Computed values

Formula	Symmetry	Case	Theory	Remark	Result
tetragonal Ir6NiFe	No. 123	-	r2SCAN + spin-orbit coupling	-	magnetic anisotropy constant 1.69 MJ/m³; magnetic anisotropy energy 0.58 meV per magnetic atom; magnetic anisotropy field 18 T; magnetic hardness parameter 6.16; bound on the energy product 11 kJ/m³
AlPO4	P21	electrons	r2SCAN + spin-orbit coupling	-	Seebeck coefficient at 300 K (doping 1e+18 per cm³) -419 μV/K
YCo3O6	C2/m	holes	HSE06 + spin-orbit coupling	-	Seebeck coefficient at 600 K (doping 1e+18 per cm³) 814 μV/K; Seebeck coefficient at 600 K (doping 1e+19 per cm³) 615 μV/K; Seebeck coefficient at 600 K (doping 1e+20 per cm³) 417 μV/K; Seebeck coefficient at 600 K (doping 1e+21 per cm³) 220 μV/K
Al(111) on a LiAlO2(100) (γ-LiAlO2 type) substrate	-	-	r2SCAN+rVV10	this method failed a lab check: a work of adhesion's change between two substrates	work of separation 0.84 J/m²; work of adhesion (at most twice the metal's surface energy) 0.84 J/m²; contact angle 101 degrees
tetragonal Ba5Sb2OSe	No. 123	-	HSE06 + spin-orbit coupling	-	undoped conductivity over relaxation time (a, 600 K) 0.00048 ×10¹⁸ per Ω m s; undoped conductivity over relaxation time (a, 900 K) 0.017 ×10¹⁸ per Ω m s; undoped conductivity over relaxation time (c, 600 K) 6.8e-05 ×10¹⁸ per Ω m s; undoped conductivity over relaxation time (c, 900 K) 0.0027 ×10¹⁸ per Ω m s
Ta2VAu2	I4/mmm	-	DFT (r2SCAN)	-	field gradient Vzz (Au) -12.7 ×10²¹ V/m²; field gradient's asymmetry (Au) 0.00; quadrupole coupling size (Au) 168 MHz; highest NQR line (Au) 83.8 MHz
triclinic ReTlLi2Br8	No. 2	-	r2SCAN+rVV10 shifted to the HSE06 gap	-	direct absorption at 589 nm 11 per μm
monoclinic AuNi2Sc8	No. 12	197Au Mössbauer parameters	DFT (r2SCAN)	-	quadrupole splitting (Au) -2.53 mm/s; field gradient Vzz (Au) -22.6 ×10²¹ V/m²; field gradient's asymmetry (Au) 0.59
Ag5AuTe6	C2/m	-	r2SCAN+rVV10	-	field gradient Vzz (Au) -6.83 ×10²¹ V/m²; field gradient's asymmetry (Au) 0.03; quadrupole coupling size (Au) 90.3 MHz; highest NQR line (Au) 45.2 MHz
triclinic C16H16CdN6O8	No. 2	-	r2SCAN+rVV10 shifted to the HSE06 gap	-	onset of direct absorption at 10 per μm 5.13 eV
C4H4Li2O6	C2221	at 300 K	r2SCAN+rVV10	-	lattice thermal conductivity within one 100 nm grain (a) 3.8 W/(m K); lattice thermal conductivity within one 100 nm grain (c) 1.8 W/(m K)
Ag5Au2Zn12	C2/m	197Au Mössbauer spectrum	DFT (r2SCAN)	-	quadrupole splitting (Au) 0.88 mm/s; field gradient Vzz (Au) 7.67 ×10²¹ V/m²; field gradient's asymmetry (Au) 0.70
Hf2Fe5GeB2	P4/mbm	-	r2SCAN + spin-orbit coupling	-	orbital moments (spins along c, B) -0.001 μB; orbital moments (spins along a, B) -0.002 μB
hexagonal Sn3IrMg3	No. 194	193Ir Mössbauer parameters	DFT (r2SCAN)	-	quadrupole splitting (Ir) -0.85 mm/s; field gradient Vzz (Ir) -5.51 ×10²¹ V/m²; field gradient's asymmetry (Ir) 0.00
orthorhombic UBaS3	No. 62	-	r2SCAN+rVV10	-	other spins edge below the valence band top 1.59 eV; other spins edge above the conduction band bottom 1.05 eV
orthorhombic Pd3S(001)/cubic CoSi2(110) interface	-	-	r2SCAN+rVV10	the work of separation and contact potential missed their lab checks	contact potential 0.24 eV